First-principles data

With DFT (PBEsol), we obtain for the Cuᵢ⁰ defect in ZnBeS₂ (space group Pna2₁) (32-atom cell, chemical potentials of the pure elements) a formation energy of 3.4 eV.

Calculations on the Va_Sc⁰ defect (next to 4 Ag and 9 Sc) in AgRuSc₄ (space group P4/mmm) (24-atom cell, chemical potentials of the pure elements) with PET-OMAD-S (machine-learned potential) yield a formation energy of 1.6 eV.